formula & method & ΔE$_{v}$ (CaPdF$_{6}$ relative to Si$_{2}$N$_{2}$O) [eV] & ΔE$_{c}$ (CaPdF$_{6}$ relative to Si$_{2}$N$_{2}$O) [eV] \\
\hline
rhombohedral CaPdF$_{6}$ (01-12) deposited on orthorhombic Si$_{2}$N$_{2}$O (010), coincidence cell 2 & r2SCAN+rVV10 with HSE06 band edges & -1.58 & -3.80 \\